r2SCAN+rVV10 predicts that a full inhibitor layer of octylphosphonic acid (bound by OctPO3H2 + OH* → PC8H18O3* + H2O) on methylated a-SiO$_2$ (SiOCH model) with 2.8 Si-CH$_3$ and 1.4 OH per nm² (1.45 nm² cell, 0.7 molecules per nm²) (remark: another form might fill its gaps; one patch of a glass that a learned potential made; the slab may have a lower form) has a highest occupied level of the slab relative to vacuum of -7.05 eV and a lowest unoccupied state of the slab, referenced to vacuum of -1.21 eV. r2SCAN+rVV10 predicts that the etch step F2(g) → F (on a further Si and a further Si) + F (on the site's neighbour Si), with the surface's Si-Si parted (the first reaction of F2 near the Si-Si back bond of (*Si)2(*SiF)SiF; biaxially strained by +2%) on Si(100)(2×1) with two F atoms per dimer (one on each Si) (1.23 nm² cell) (remark: its k-points omit Γ, so the gap may be too wide) has an E$_{HOMO}$ − E$_{vac}$ of the slab before reaction of -6.90 eV and a pre-reaction lowest unoccupied energy level of the slab with respect to vacuum of -5.51 eV.